- Cu on the Ni site at the Pnma NiSi(010)/Ta-terminated WC-type TaN(0001) coincidence interface, one solute atom per 1.42 nm², with TaN strained 3.5% and -3% to fit a 5:19 surface-cell match at 7.4° rotation: r²SCAN (remark: not checked against measurements; an idealized interface, with no sites tried inside the TaN) segregation energy at the most stable site, relative to a substitutional site in bulk NiSi (negative = favorable segregation) -0.70 eV